compound  case  functional  remark  result
hydroxylated α-Al2O3(0001), with 15.3 bridging OH per nm²  C atom (in C2H6Ga; bonded to 3 H and Ga; one of 2 alike) of the adsorbed product of the step O-H* + GaMe3 → O-GaMe2* + CH4, coverage 0.73 per nm²  HSE06 ΔSCF on r2SCAN+rVV10 geometries  its lab check passed, but had no case like this; the product may have lower forms  binding energy E$_b$ of the carbon 1s level with respect to the vacuum level of the surface without adsorbates (calibrated to one measured line) 288.24 eV
p(2×2) asymmetric-dimer reconstruction of clean Si(100)  C atom (in C4H10Al; bonded to 3 H and C; one of 2 alike) of reacted AlEt3 (split into C4H10Al (on Si) and C2H5 (on Si)), adsorbed at an areal density of 0.85/nm²  HSE06 ΔSCF on r2SCAN+rVV10 geometries  its lab check passed, but had no case like this; other products may be lower  binding energy E$_b$ of the carbon 1s level with respect to the vacuum level of the surface without adsorbates (calibrated to one measured line) 289.39 eV
bare monoclinic HfO2(-111)  C atom (bonded to 2 H, C and Zn, and to Hf of the surface) of intact adsorbed ZnEt2, coverage 0.76 per nm²  r2SCAN ΔSCF on r2SCAN+rVV10 geometries  its lab check passed, but had no case like this  binding energy E$_b$ of the carbon 1s level with respect to the vacuum level of the surface without adsorbates (calibrated to one measured line) 288.66 eV
dehydrated a-SiO$_2$ (strained, exposed Si sites, 1.4 free OH nm⁻²)  C atom (bonded to H, O and 2 C) of intact adsorbed iPrOH, adsorbed at an areal density of 0.69/nm²  PBEsol ΔSCF on r2SCAN+rVV10 geometries  its lab check passed, but had no case like this; one small patch, and a learned potential made the glass; the surface is metastable, as it has a lower form; at best metastable, as a reacted form is lower  binding energy E$_b$ of the carbon 1s level with respect to the vacuum level of the surface without adsorbates (calibrated to one measured line) 293.58 eV
CoSi$_2$(111) without adsorbates, its outer trilayer consisting of one Co plane between two Si planes  C atom (bonded to H, C and S, and to Si of the surface; one of 2 alike) of intact adsorbed thiophene, adsorbed at an areal density of 0.91/nm²  RPBE ΔSCF on r2SCAN+rVV10 geometries  its lab check passed, but had no case like this  binding energy E$_b$ of the carbon 1s level with respect to the Fermi energy after calibration to one experimental line 284.54 eV
clean Ru(0001)  C atom (bonded to 2 F and C, and to Ru of the surface; C-F 1.35 to 1.36 Å, C-C 1.44 Å, C-surface Ru 2.07 Å) of intact adsorbed hexafluorobutadiene, adsorbed at an areal density of 0.99/nm²  RPBE ΔSCF on r2SCAN+rVV10 geometries  its lab check passed, but had no case like this  binding energy E$_b$ of the carbon 1s level with respect to the Fermi energy after calibration to one experimental line 287.71 eV
bare non-crystalline InGaZnO$_4$  C atom (bonded to 3 H and C; C-C 1.53 Å; 0.3 Å below the adsorbate-free surface's top heavy atom) of intact adsorbed GaEt3, adsorbed at an areal density of 0.86/nm²  HSE06 ΔSCF on r2SCAN+rVV10 geometries  its lab check passed, but had no case like this; one small patch, and a learned potential made the glass; partly dissociated, with a bond stretched by over 18%; at best metastable, as a reacted form is lower  binding energy E$_b$ of the carbon 1s level with respect to the vacuum level of the surface without adsorbates (calibrated to one measured line) 290.34 eV
O-terminated TiN(111) (1 ML of O on the sites of the next N layer, with H on one third of the O atoms)  C atom (in C4H8O; bonded to 2 H and 2 C; one of 2 alike) of reacted butanal (turned into C4H9O2 (with OH from the slab, on Ti)), adsorbed at an areal density of 1.08/nm²  r2SCAN ΔSCF on r2SCAN+rVV10 geometries  its lab check passed, but had no case like this; an idealized termination; other products may be lower; the hole is probably overscreened in this small cell  binding energy E$_b$ of the carbon 1s level with respect to the Fermi energy after calibration to one experimental line 285.03 eV
bare RuAl(110)  C atom (in CH3; bonded to 3 H, and to Al and 2 Ru of the surface) of reacted Pt(MeCp)Me3 (split into C8H12Pt (on Al and Ru), CH3 (on Al and Ru) and H (on Ru)), coverage 1.00 per nm²  r2SCAN ΔSCF on r2SCAN+rVV10 geometries  its lab check passed, but had no case like this; other products may be lower  binding energy E$_b$ of the carbon 1s level with respect to the Fermi energy after calibration to one experimental line 284.15 eV
clean Mo(110)  C atom (bonded to 2 N, and to 3 Mo of the surface) of intact adsorbed 1,3-dimethylimidazol-2-ylidene, adsorbed at an areal density of 0.89/nm²  r2SCAN ΔSCF on r2SCAN+rVV10 geometries  its lab check passed, but had no case like this  binding energy E$_b$ of the carbon 1s level with respect to the Fermi energy after calibration to one experimental line 284.78 eV
bare β-Si3N4(0001)  C atom (in C3H8Si; bonded to 3 H and Si; one of 2 alike) of reacted SiMe3Cl (split into C3H8Si (on N and Si), H (on N) and Cl (on Si)), coverage 0.67 per nm²  r2SCAN ΔSCF on r2SCAN+rVV10 geometries  its lab check passed, but had no case like this; the surface is metastable, as it has a lower form; other products may be lower  binding energy E$_b$ of the carbon 1s level with respect to the vacuum level of the surface without adsorbates (calibrated to one measured line) 289.40 eV
clean GaN(10$\bar{1}$0) surface  C atom (in CH3In; bonded to 3 H and In) of reacted InMe3 (split into CH3In (on Ga and N), CH3 (on N) and CH3 (on Ga)), adsorbed at an areal density of 1.01/nm²  r2SCAN ΔSCF on r2SCAN+rVV10 geometries  its lab check passed, but had no case like this; other products may be lower  binding energy E$_b$ of the carbon 1s level with respect to the vacuum level of the surface without adsorbates (calibrated to one measured line) 288.94 eV